DFT results

We ran DFT-r2SCAN on the manganese nickel phosphide Mn₂NiP (I-4) and found that its magnetic moment is 0.00 μB per atom.